compound, symmetry, system, method, remark, binding energy to the dislocation (positive = attractive) at a Fermi level 0.21 eV above the VBM [eV], binding energy to the dislocation (positive = attractive) at a Fermi level 0.57 eV above the VBM [eV]
Si (silicon), "Fd-3m, #227", "In_Si at the perfect screw dislocation, Burgers vector 1/2⟨110⟩, line along ⟨110⟩, core structure: glide set, reconstructed with a double period, one defect per 15.4 Å of line", r²SCAN, this method missed its lab check, 0.59, 0.54